Computed values

Compound; Symmetry; Case; Functional; Remark; Result
gaseous AlH2(OSiH3); -; name: dihydrido(siloxo)aluminium; ωB97M-V//ωB97X-D3(BJ); not checked against measurements; "vertical ionization energy 10.65 eV; adiabatic ionization energy 10.32 eV; adiabatic electron affinity 0.23 eV; anion vertical detachment energy 1.10 eV"
clean RuAl(110) surface; -; "surface Al atom (bonded to 6 Ru and 4 Al, and to F of the adsorbate; level with the adsorbate-free surface's top heavy atom) beside intact adsorbed BF3, areal coverage of 1.00 per square nanometer"; PBEsol ΔSCF on r²SCAN+rVV10 geometries; "its lab check passed, but had no case like this; its calibration, in a metal, may not carry over"; core-level Al 2p3/2 binding energy (from the Fermi level, calibrated to one measured line) 72.34 eV
4H-SiC; P63mc; Cu on Si's site, on the hexagonal site of Si, net spin 3 μB at charge 0 and 2 μB at charge -1; DD-r²SCAN; such values missed their lab check; "vertical emission energy if radiative (electron capture at charge 0) 1.83 eV; vertical photoionization energy (electron release from charge -1) 2.38 eV; vertical emission energy if radiative (hole capture at charge -1) 1.12 eV; vertical photoionization energy (hole release from charge 0) 1.67 eV"
CH2NH* → CHNH* + H* on the Si-terminated CoSi2(111) surface; -; -; harmonic transition-state theory on RPBE//rev-vdW-DF2; -; "log10 of the forward rate constant in s⁻¹ (200 °C) 4.5; log10 of the forward rate constant in s⁻¹ (300 °C) 6.1; log10 of the forward rate constant in s⁻¹ (400 °C) 7.2; log10 of the backward rate constant in s⁻¹ (300 °C, per site at unit coverages) 6.5; log10 of the reaction probability per collision from the gas (300 °C) -4.7"